{"compound": "orthorhombic VNbN₂", "space_group": "Imm2, orthorhombic", "method": "PBEsol", "density of states within about 0.2 eV of the Fermi level [states/eV per atom]": 0.159, "mean Fermi velocity [10⁵ m/s]": 2.664, "shear modulus (Hill average) [GPa]": 234.1, "Young's modulus (Hill average) [GPa]": 571.6, "Drude plasma energy (mean over directions) [eV]": 1.667, "resistivity times mean free path, ρλ (mean over directions) [10⁻¹⁶ Ω m²]": 49.37}
{"compound": "triclinic Ga₄Se₃S₅", "space_group": "P1, triclinic", "system": "(001) plane strained biaxially by +1.2%", "method": "mBJ", "calculated band gap [eV]": 1.77}
{"compound": "hexagonal Ti₂Te", "space_group": "P6₃/mmc, hexagonal", "method": "HISS", "lowest optical phonon at the zone centre (negative if imaginary) [cm⁻¹]": 82.11}
{"compound": "AgGaSSe", "space_group": "C2/m", "method": "r2SCAN+rVV10", "density of states within about 0.2 eV of the Fermi level [states/eV per atom]": 0.596}
{"compound": "orthorhombic FeCr₃W₂", "space_group": "Amm2, orthorhombic", "method": "LDA", "net moment [μB per atom]": 0.31}
{"compound": "Hg3Mg2Se5", "space_group": "R3m", "method": "optPBE-vdW", "calculated band gap [eV]": 0.00}
{"compound": "rhombohedral SnNa₂GeCl₆", "space_group": "R3, rhombohedral", "method": "LDA", "hole mass (harmonic mean over directions) [m_e]": 0.683}
{"compound": "rhombohedral PbIn₂CaCl₆", "space_group": "R3, rhombohedral", "method": "HSE06", "calculated smallest direct gap [eV]": 4.270}